DFT results

amorphous InGaZnO4 with a low mass density of 4.75 g cm⁻³, O atom (bonded to 1 In and 2 Ga; 3.53 Å from the defect) at interstitial H (charge -1; as H on metal; nearest metals Zn at 1.7 Å, In at 1.8 Å, Zn at 2.9 Å, In at 3.2 Å and Ga at 3.3 Å) | r2SCAN meta-GGA (remark: not checked against measurements; a learned potential made the glass; usually not the lowest form at this charge; without the cell's charged background, about 0.2 eV higher per unit of positive charge; with the core hole its sign may differ) | initial-state ΔBE(O 1s) vs. the O mean in the defect-free film: 0.14 eV | ΔE_B(O 1s, initial state) with respect to the same site in the defect-free cell: -0.01 eV